Calculated properties

Mn2FeZnC (#123), uniaxial strain ∥ [001]: -0.8% by PBE -> lattice parameter a 3.889 Å, cell length c 3.725 Å, crystal density 7.166 g/cm3, mean NN distance 2.061 Å, minimum first-shell distance around C 1.862 Å, longest C bond length in the first coordination shell 1.945 Å
InS (indium monosulfide), nanosheet, -1.2% uniaxial strain along the shortest lattice vector by HSE06 -> electron affinity χ 4.01 eV
BiSbTe3 (#160), uniaxial strain ∥ [11-20]: -4.5% by SevenNet-0+D3(BJ) (machine-learned potential) -> volume per atom 32.0 Å^3/atom
Mn6CuAl (#123) by PBEsol (remark: doubtful) -> volume per atom 11.4 Å^3/atom